DFT results

Formula	Case	Theory	Remark	Surface-modification-induced change in vacuum level relative to the electrostatic potential at the slab center [eV]
initially bare Si0.5Ge0.5(100), with buckled dimers (p(2×2)), after adsorbing 16.3 F per nm²	1.23 nm² cell	rev-vdW-DF2//r2SCAN+rVV10	a rebuilt layer, which a real surface needn't reach; one random arrangement of the alloy; r2SCAN+rVV10 missed its lab check on level shifts	1.24
a rearranged form of amorphous SiO2 with OH, after adsorbing 5.5 HF per nm²	1.45 nm² cell	r2SCAN+rVV10	a rebuilt layer, which a real surface needn't reach; one patch of a glass that a learned potential made	0.52
initially bare anatase TiO2(101), after replacing 0.9 O per nm² by S	1.16 nm² cell	RPBE//r2SCAN+rVV10	-	0.18
hydroxylated α-Al2O3(0001) (15.3 μ-OH nm⁻²) after adsorbing 5.8 HF nm⁻²	1.37 nm² cell	HSE06//r2SCAN+rVV10	a rebuilt layer, which a real surface needn't reach	1.49
initially bare β-Si3N4(10-10), after replacing 4.5 N per nm² by 3 Cl each	1.32 nm² cell	HSE06//r2SCAN+rVV10	a rebuilt layer, which a real surface needn't reach	0.12
surface obtained by adsorbing 1.7 HF per nm² on the bare (111) face of bixbyite-structured In2O3	1.78 nm² cell	RPBE//r2SCAN+rVV10	-	-0.29
initially bare monoclinic HfO2(-111), after replacing 3.1 O per nm² by 2 Br each	1.31 nm² cell	HSE06//r2SCAN+rVV10	-	1.15
bare buckled-dimer Si(100), p(2×2) cell, following HF adsorption to 0.8 × 10¹⁴ molecules cm⁻²	1.18 nm² cell	RPBE//r2SCAN+rVV10	r2SCAN+rVV10 missed its lab check on level shifts	0.11
HCl-covered GaN(10-10) (2.0 HCl/nm², initially bare)	0.99 nm² cell	r2SCAN+rVV10	-	0.80
initially bare AlN(10-10), after adsorbing 13.0 Cl per nm²	0.93 nm² cell	rev-vdW-DF2//r2SCAN+rVV10	a rebuilt layer, which a real surface needn't reach	2.23
hydroxylated wz-ZnO(0001) with a bridging OH density of 5.6 nm⁻², after HCl adsorption to 5.5 nm⁻²	1.08 nm² cell	rev-vdW-DF2//r2SCAN+rVV10	a rebuilt layer, which a real surface needn't reach; the polar slab has an unscreened field	2.67
initially clean α-MoO3(010) surface after adsorption of 10.8 HF molecules per nm²	1.29 nm² cell	r2SCAN+rVV10	a rebuilt layer, which a real surface needn't reach; the slab may be too thin	-0.59
InP(110) slab, initially bare, with F surface coverage of 20.4 atoms per square nanometre	1.47 nm² cell	RPBE//r2SCAN+rVV10	a rebuilt layer, which a real surface needn't reach; r2SCAN+rVV10 missed its lab check on level shifts	0.30
hydroxylated rutile SnO2(110), with 4.7 terminal OH and 4.7 bridging OH per nm², after replacing 0.8 OH per nm² by F	1.29 nm² cell	HSE06//r2SCAN+rVV10	sensitive to the slab's thickness	0.17
initially clean monoclinic ZrO2(-111) with 3.0 O per nm² each replaced by 2 Br	1.33 nm² cell	RPBE//r2SCAN+rVV10	-	1.22
MoS2 monolayer with an F adatom density of 11.5 nm⁻²	1.40 nm² cell	RPBE//r2SCAN+rVV10	a rebuilt layer, which a real surface needn't reach; its electronic state is in doubt	0.47
reconstruction of the clean β-phase Ga2O3 (010) face, after HBr adsorption (0.7 molecules nm⁻²)	1.37 nm² cell	rev-vdW-DF2//r2SCAN+rVV10	-	-0.29
H/diamond(100), coverage 2.0 H nm⁻², adsorbed on the clean 2×1 reconstruction with symmetric dimers	1.01 nm² cell	r2SCAN+rVV10	r2SCAN+rVV10's magnetism here may be an artefact; this method missed its lab check on level shifts	-0.37
bare buckled-dimer Ge(100), p(2×2) cell, following HCl adsorption to 3.1 × 10¹⁴ molecules cm⁻²	1.28 nm² cell	RPBE//r2SCAN+rVV10	r2SCAN+rVV10 missed its lab check on level shifts	0.93
initially clean bixbyite Y2O3(111) with 4.6 O atoms per nm² each replaced by 2 Cl	1.94 nm² cell	RPBE//r2SCAN+rVV10	a rebuilt layer, which a real surface needn't reach	1.32
initially bare MgO(100), after adsorbing 0.7 HCl per nm²	1.41 nm² cell	HSE06//r2SCAN+rVV10	-	0.92